Computed values

rutile GeO2 (P42/mnm), Fe on Ge's site, charge +1, spin 3/2, about D2h symmetry, nucleus: Ge with 6 O at 1.86 to 1.90 Å, 2.89 Å from the atom with the most spin, mean of 2 alike by HSE → ⁷³Ge quadrupolar coupling constant 14.1 MHz, electric field gradient asymmetry parameter 0.17, spin density integrated over the atom's Voronoi cell 0.007 electrons, atomic s spin population ρs (PAW sphere) 0.004 electrons, p contribution to the site's PAW-sphere spin magnetisation 0.005 electrons
CF4 on the (101) surface of α-cristobalite SiO2 carrying 4.9 F atoms per nm², molecularly adsorbed at 0.61 per nm² by rev-vdW-DF2//r2SCAN+rVV10 (remark: not checked against measurements) → binding energy to the surface (negative if bound) -0.16 eV